formula; symmetry; functional; calculated band gap [eV]
In2GaAs3; P3m1; PBE+D3; 0.0
Al₃In₂As₃P₂; Imm2; HSEsol; 1.5